formula, theory, remark, H(products) − H(reactants) at 298 K [kJ/mol]
protonolysis reaction TiBr2I2(g) + HI(g) → TiBrI3(g) + HBr(g), r²SCAN-D4//ωB97X-D3(BJ), the same calculation in ωB97M-V missed its lab check on transition metals' reaction enthalpies, 11.1